Computed values

* Ta-site W in amorphous Ta39Al14N47, mean across local environments, one per site: r²SCAN (remark: a learned potential made the glass) Bader charge of W 0.86 e, Bader volume of W 15.6 Å³, magnetic moment of W 0.1 μB, distance from W to its nearest atom 2.06 Å
* sinoite (disilicon dinitride oxide), Mn dopant on a Si site, charge +1, spin 1, about C1 symmetry, nucleus: N with 1 Mn at 1.76 Å and 2 Si at 1.76 Å, 1.76 Å from the atom with the most spin, the lower in isotropic coupling's size of 2 such: DD-PBE0 on HSE06 geometries (remark: the sign means little, as η is near 1) quadrupole coupling eQVzz/h of ¹⁴N 1.93 MHz
* 4H-silicon carbide (space group P63mc), complex of a Be dopant on a Si site and a P dopant on a C site, 4H host, Si-sublattice h site and C-sublattice k site, 0 charge state, spin-1/2, near-C1 symmetry: HSE06 net spin on all the Be atoms 0.06 electrons, net spin on all the C atoms 0.59 electrons, net spin on all the P atoms 0.25 electrons, net spin on all the Si atoms 0.09 electrons
* cubic yttrium oxide, complex of a Ge dopant on an Y site and an O-site vacancy, charge 0, spin 1/2, on the Y site with 6 O at a mean 2.28 Å, about C1 symmetry, nucleus: Y with 5 O at 2.21 to 2.30 Å, 3.79 Å from the atom with the most spin: DD-PBE0 on HSE06 geometries (remark: this charge is never the stable one) net spin on the atom (in its Voronoi cell) 0.155 electrons
* hafnium diboride (space group P6/mmm), AlB2-type crystal, [10-10] tensile test, cell otherwise free to relax: r²SCAN volume change (at 1% tensile strain) 0.7 %, volume change (at 2.5% tensile strain) 1.7 %, volume change (at 5% tensile strain) 3.4 %, volume change (at 7.5% tensile strain) 4.9 %, volume change (at 10% tensile strain) 6.2 %, volume change (at 11.3% tensile strain) 6.8 %
* bare Rh(111), band of the skeletal bend at C bonded to Co, O and three Rh (mixed with the antisymmetric Co-C stretch of CH bonded to two C and Co; antisymmetric Rh-C stretch of C bonded to Co, O and three Rh; one mode per cell) at the reacting site after the step CoCp(CO)2 → Co(C5H5)(CO)* + CO*, 1.0 nm² cell: rev-vdW-DF2 (remark: such values missed their lab check in r2SCAN+rVV10; the product may have lower forms) harmonic wavenumber 354 cm-1
* amorphous Ga-Zn-O with Ga:Zn = 1:2, Zn atom (bonded to 4 O; 2.40 Å from the defect) at interstitial H (charge +1; as a hydroxyl; nearest metals Zn at 2.3 Å, Zn at 2.4 Å, Ga at 2.5 Å, Zn at 2.8 Å and Zn at 3.0 Å): HSE06 on r²SCAN geometries (remark: such values missed their lab check; a learned potential made the glass; the sign means little, as η is near 1) quadrupole coupling C_Q of ⁶⁷Zn -14.5 MHz
* hydroxylated (0001) surface of α-Al2O3 at a bridging OH coverage of 15.3 nm⁻², band of the Al-O stretch of OH bonded to two Al (mixed with the bend of OH bonded to two Al; one mode per cell) at the reacting site after the step O-H* + SiPh(OMe)3 → O-SiPh(OMe)2* + MeOH, 1.4 nm² surface cell: PBEsol (remark: not checked against measurements; the product may have lower forms; less sure, as it couples to atoms that were held; rough, from few k-points) infrared intensity (per cell, summed over both in-plane directions) 51 km/mol
* near-interface V_Si at SiO2/relaxed Si0.25Ge0.75(001), 0.2 Å deep in the a-SiO2 layer measured from interface 1, bonded to 2 O and 2 Si: r²SCAN (remark: one site in one model; one charge is only metastable; the defect moves or rebonds away from this site; includes a wider rearrangement of the stack; not converged with the cell's size; the same calculation in HSE06 missed its lab check) transition level above valence band of Si0.25Ge0.75 (0/-2) 0.56 eV
* V_As near the Al0.25Ga0.75As/GaAs(001) interface, with the Al0.25Ga0.75As pseudomorphic, d_int = 5.0 Å in Al0.25Ga0.75As (interface #1), 1NN shell: 1 Al, 3 Ga: TASK (remark: one site in one model; includes a wider rearrangement of the stack; not converged with the cell's size; the same calculation in HSE06 missed its lab check) effective correlation energy U (charge -1) 0.50 eV
* the transition state of the gas-phase protolysis Ta(NH2)2F3 + NH3 → Ta(NH2)3F2 + HF, singlet path: ωB97X-D3(BJ) Ta-F distance (breaking bond) 2.98 Å, Ta-F Mayer bond order (breaking bond) 0.13, H-N distance (breaking bond) 1.58 Å, H-N Mayer bond order (breaking bond) 0.21, Ta-N distance (forming bond) 2.07 Å, Ta-N Mayer bond order (forming bond) 0.90
* Zr atom dissolved interstitially in amorphous Si3N4, charge state 0, averaged over cells: PBEsol on r²SCAN geometries (remark: not checked against measurements; a learned potential made the glass; the guest binds to a flaw of the glass in some cells; a lower path may be missing) barrier to migrate 10 Å from its lowest site 4.87 eV
* Al(CH3) on aluminum-terminated γ-TiAl(110) with a pre-existing carbon coverage of 11.0 atoms per nm², supercell area of 1.37 nm²: rev-vdW-DF2 (remark: the surface itself rearranges; the layer rearranges into a lower form than its reference; may include a further rebuilding of the surface) net Bader charge on the adsorbate 0.96 e, work function change on adsorption -0.04 eV, highest harmonic wavenumber of the adsorbate 3014 cm-1
* polar orthorhombic ZrO2 with Ce substituting for 12.5% of the cations, (111) film, -2% biaxial strain, Zr28Ce4O64 SQS cell, homogeneous polarization switching via Pbcm with O crossing the cation planes: r²SCAN+rVV10 volume per cation site (at the transition state) 33.49 Å³, calculated band gap (at the transition state) 2.4 eV
* short-circuited Ru(0001)/Hf0.5Zr0.5O2(111)/Ru(0001) capacitor with a polar Pca2_1 film, 6 cation planes thick, ordered alloy, hcp Ru strained to fit the film, abrupt single-domain model, polarization counted from cubic fluorite, with Al in place of the metal of the electrode's first plane at its top interface, at the top electrode: LDA on r²SCAN+rVV10 geometries (remark: the same calculation in r2SCAN+rVV10 missed its lab check; includes any change in the interface's bonding) change in the electron barrier on polarization switching (pointing away from the electrode minus toward it) -0.20 eV
* silicon (space group Fd-3m), substitutional Te on the Si site at the 90° Shockley partial dislocation, Burgers vector 1/6⟨112⟩, line along ⟨110⟩, glide plane (111), core structure: glide set, with the single-period reconstruction, one defect per 15.4 Å of line: r²SCAN (remark: this method missed its lab check; the clean core has a lower form, which was corrected for) binding energy to the dislocation (positive if they attract, Fermi level 0.08 eV above the valence band) 0.70 eV, binding energy to the dislocation (positive if they attract, Fermi level 0.59 eV above the valence band) 1.41 eV
* rupture of the Zr–O linkage of Zr(OSiH3)2(OH)–OSiH3 (a molecular model of zirconium silicate) on reaction with H3PO4 in water, 1 M etchant, 3 more waters treated explicitly, bond from the metal to the incoming group forms first: r²SCAN-D4/SMD//B3LYP-D4 (remark: this method missed its lab check; in ωB97M-V/SMD it lies below a neighboring minimum, so is no barrier from that side; includes the metal's uptake of water; the metal may hold too few waters; forms with a further bridge, which can be much lower, were left out) Gibbs energy of the second transition state relative to the separated reactants (H transfer, 25 °C) -55.8 kJ/mol
* nickel monoaluminide (space group Pm-3m), Be dopant on an Al site: r²SCAN Bader charge of Be 1.43 e, magnetic moment of Be 0 μB, shortest Be-Ni distance 2.41 Å, shortest Be-Al distance 2.85 Å
* molybdenum monocarbide (space group P-6m2), vacancy-mediated migration of Ta, Mo-site species + V_Mo pair, chemical-potential range cut off by elemental precipitation or spontaneous vacancies, stability against other compounds not imposed: r²SCAN (remark: this method missed its lab check; diffusion in real samples may be far faster) activation energy of diffusion with equilibrium vacancies (Mo-rich) 8.81 eV, activation energy of diffusion with equilibrium vacancies (C-rich) 8.38 eV
* bare (111) slab of bixbyite-phase In2O3, Br atom (bonded to 2 In of the surface) of reacted HBr (split into Br (on In) and H (on O)), adsorbed at an areal density of 0.56/nm²: PBEsol ΔSCF on r²SCAN+rVV10 geometries (remark: its lab check passed, but had no case like this; other products may be lower) core-level Br 3d5/2 binding energy (from the vacuum level of the adsorbate-free surface, calibrated to one measured line) 74.06 eV
* β-Si3N4(0001) with surface densities of 6.0 nm⁻² for NH2 and 6.0 nm⁻² for NH, band of the C-H stretch of CH3 bonded to N (mixed with the symmetric C-H stretch of CH3 bonded to N; the lower in wavenumber of 2 such; one mode per cell) at the reacting site before the step N-Hf(NH2)(NMe2)2* + NH3 → N-Hf(NH2)2(NMe2)* + HNMe2 (earlier: Hf(NMe2)4 binds at N-H and loses NMe2 as HNMe2, then NH3 replaces the grafted group's NMe2 with NH2, releasing HNMe2), 1.5 nm² surface cell: rev-vdW-DF2 mean length of the stretching bonds 1.114 Å
* titanium monosilicide (space group Pnma), freestanding 1.75-nm-thick (001)-oriented thin film, thickness 28 atomic layers, two mixed Si/Ti surfaces, each cut 1.13 Å above the underlying Si/Ti layer: r²SCAN (remark: not checked against measurements) excess energy over the bulk crystal (0 K) 0.211 eV/atom, excess energy per nominal surface area (0 K) 2.01 J/m²
* diamond (carbon), substitutional In atom, M_tot = 2 μ_B at q = +1, M_tot = 1 μ_B at q = 0: HISS (remark: such values missed their lab check) vertical emission energy if radiative (electron capture at charge +1) 4.86 eV, vertical photoionization energy (electron release from charge 0) 5.31 eV, vertical emission energy if radiative (hole capture at charge 0) 0.71 eV, vertical photoionization energy (hole release from charge +1) 1.16 eV
* Pca2_1 HfO2:(Al,Y) with 3.12% Al and 3.12% Y on the cation sublattice and 1.56% charge-compensating V_O on the O sublattice, zero external stress, single Hf30AlYO63 SQS cell, concerted ferroelectric switching by O migration across the cation layers via Pbcm: r²SCAN (remark: the same calculation in r2SCAN+rVV10 missed its lab check; real films switch at far lower fields) intrinsic coercive field from the path's steepest slope (forward) 16.5 MV/cm, intrinsic coercive field from the path's steepest slope (backward) 16.1 MV/cm